formula  space group  system  theory  electronic density of states near the Fermi level (within about 0.2 eV) [states/eV per atom]
ZrPtS3Te  P3m1  same cell size and shape as ZrHfS3Te  vdW-DF2  0.344